Simulation summary

monoclinic NiCs2IClBr2 (Pm), with the lattice vectors of Cs2PtIClBr2
functional: DFT (PBEsol)
θ_D from elastic constants: 116.6 K

cubic Cd3V (Pm-3m)
functional: DFT (PBEsol)
θ_D from elastic constants: 209.6 K

cubic perovskite rubidium manganese trichloride
functional: r2SCAN meta-GGA
θ_D from elastic constants: 278.0 K

tetragonal FeCs2F5 (P4/mmm)
functional: PET-OMat-S (machine-learned potential)
θ_D from elastic constants: 201.8 K

RbK2Cu3Sb2 (R-3m)
functional: r2SCAN meta-GGA
θ_D from elastic constants: 177.7 K

orthorhombic Cu3Pt2Ir (Pmmm), with the lattice vectors of CoPt2Cu3
functional: r2SCAN meta-GGA
θ_D from elastic constants: 312.1 K

monoclinic Sc4AsSe4 (C2/m), with the lattice vectors of Sc4AsTe4
functional: DFT (PBEsol)
θ_D from elastic constants: 294.7 K

monoclinic HfLi2K2Te4 (C2/m)
functional: HISS
θ_D from elastic constants: 190.8 K